- the reaction RuCp2* → Ru(Cp)* + (Cp)* on Ru(0001) precovered with 3.8 CO per nm², 1.59 nm² cell: RPBE//rev-vdW-DF2 (remark: the saddle is mainly another motion than the bond's breaking; the clean surface's value is doubtful) energy of the transition state less that on the clean surface, both relative to the gas 0.16 eV
- surface reaction O<sub>2</sub>(a) → 2 O(a) on rhodium (111) precovered with 2.5 Me-amd per square nanometre, 1.57 nm² cell, Me-amd: N,N'-dimethylacetamidinate: r2SCAN+rVV10//rev-vdW-DF2 (remark: the same calculation in rev-vdW-DF2 missed its lab check on clean surfaces' barriers; the slab's lower magnetic state isn't used; the clean surface's value is doubtful; the clean surface's cell may differ in width) energy of the transition state less that on the clean surface, both relative to the gas -0.34 eV
- the reaction HCOOH* → CHOH* + O* on Ir(111) precovered with 7.8 Cl per nm², 1.03 nm² cell: r2SCAN+rVV10//rev-vdW-DF2 (remark: the same calculation in rev-vdW-DF2 missed its lab check on clean surfaces' barriers; the layer rearranges into a higher form than its reference, and a lower one may exist; the search may have missed a lower arrangement of the layer; it binds differently on the clean surface) energy of the transition state less that on the clean surface, both relative to the gas 1.28 eV
- the reaction SiH3CH3* → CH3* + SiH3* on Si-terminated C54-TiSi2(111) precovered with 8.8 Si per nm², 1.36 nm² cell: rev-vdW-DF2 (remark: this method missed its lab check on clean surfaces' barriers; it binds differently on the clean surface) energy of the transition state less that on the clean surface, both relative to the gas 0.93 eV
- step MoCl<sub>4</sub>* + Al* → MoCl<sub>3</sub>* + AlCl* on Mo(110) with a preadsorbed Al coverage of 14.3 nm⁻², 1.12 nm² of surface per periodic cell: r2SCAN+rVV10//rev-vdW-DF2 (remark: the same calculation in rev-vdW-DF2 missed its lab check on clean surfaces' barriers; the clean surface's value is doubtful; the barrier may be too low, as DFT didn't follow the whole path) energy of the transition state less that on the clean surface, both relative to the gas 2.65 eV